{"formula": "tetragonal Sr₂Pd₄P₃", "sg": "I-4m2", "xc": "anisotropic Eliashberg theory in r2SCAN", "anisotropic Migdal–Eliashberg critical temperature Tc (r²SCAN, SOC-corrected where applicable) [K]": 0.2}
{"formula": "monoclinic Tb₅AsSe₅", "sg": "C2/m", "xc": "anisotropic Eliashberg theory in r2SCAN", "anisotropic Migdal–Eliashberg critical temperature Tc (r²SCAN, SOC-corrected where applicable) [K]": 0.0}
{"formula": "Dy3CuO", "sg": "Cmcm", "xc": "anisotropic Eliashberg theory in r2SCAN", "anisotropic Migdal–Eliashberg critical temperature Tc (r²SCAN, SOC-corrected where applicable) [K]": 0.4}
{"formula": "hexagonal vanadium diboride", "xc": "anisotropic Eliashberg theory in r2SCAN", "anisotropic Migdal–Eliashberg critical temperature Tc (r²SCAN, SOC-corrected where applicable) [K]": 0.4}
{"formula": "orthorhombic Sc₂AlSi", "sg": "Amm2", "xc": "anisotropic Eliashberg theory in r2SCAN", "anisotropic Migdal–Eliashberg critical temperature Tc (r²SCAN, SOC-corrected where applicable) [K]": 0.0}
{"formula": "orthorhombic Ti₄SiN₂", "sg": "Cmcm", "xc": "anisotropic Eliashberg theory in r2SCAN", "anisotropic Migdal–Eliashberg critical temperature Tc (r²SCAN, SOC-corrected where applicable) [K]": 0.7}
{"formula": "monoclinic Sc₆SiSe₅", "sg": "C2/m", "xc": "anisotropic Eliashberg theory in r2SCAN", "anisotropic Migdal–Eliashberg critical temperature Tc (r²SCAN, SOC-corrected where applicable) [K]": 0.0}
{"formula": "tetragonal Y₅SiS₄", "sg": "I4/m", "xc": "anisotropic Eliashberg theory in r2SCAN", "anisotropic Migdal–Eliashberg critical temperature Tc (r²SCAN, SOC-corrected where applicable) [K]": 0.1}
{"formula": "Ba2Cd6Ge3", "sg": "P-62m", "xc": "anisotropic Eliashberg theory in r2SCAN", "anisotropic Migdal–Eliashberg critical temperature Tc (r²SCAN, SOC-corrected where applicable) [K]": 0.3}
{"formula": "hexagonal SrCo₂In₉", "sg": "P6/mmm", "xc": "anisotropic Eliashberg theory in r2SCAN", "anisotropic Migdal–Eliashberg critical temperature Tc (r²SCAN, SOC-corrected where applicable) [K]": 0.0}
{"formula": "cubic Co₃NiSi₈", "sg": "Pm-3m", "xc": "anisotropic Eliashberg theory in r2SCAN", "anisotropic Migdal–Eliashberg critical temperature Tc (r²SCAN, SOC-corrected where applicable) [K]": 0.0}
{"formula": "orthorhombic LaMg₄Pd", "sg": "Cmcm", "case": "spin-orbit: if heavy", "xc": "anisotropic Eliashberg theory in r2SCAN", "anisotropic Migdal–Eliashberg critical temperature Tc (r²SCAN, SOC-corrected where applicable) [K]": 0.7}
{"formula": "hexagonal Li₅Sr₂Al₅", "sg": "P-6m2", "case": "spin-orbit: if heavy", "xc": "anisotropic Eliashberg theory in r2SCAN", "anisotropic Migdal–Eliashberg critical temperature Tc (r²SCAN, SOC-corrected where applicable) [K]": 0.0}
{"formula": "rhombohedral AlGeO₂", "sg": "R-3m", "xc": "anisotropic Eliashberg theory in r2SCAN", "anisotropic Migdal–Eliashberg critical temperature Tc (r²SCAN, SOC-corrected where applicable) [K]": 4.0}
{"formula": "Cu5In", "sg": "P-62m", "xc": "anisotropic Eliashberg theory in r2SCAN", "anisotropic Migdal–Eliashberg critical temperature Tc (r²SCAN, SOC-corrected where applicable) [K]": 0.0}
{"formula": "orthorhombic Li₅CuAl₂", "sg": "Pbam", "xc": "anisotropic Eliashberg theory in r2SCAN", "anisotropic Migdal–Eliashberg critical temperature Tc (r²SCAN, SOC-corrected where applicable) [K]": 1.3}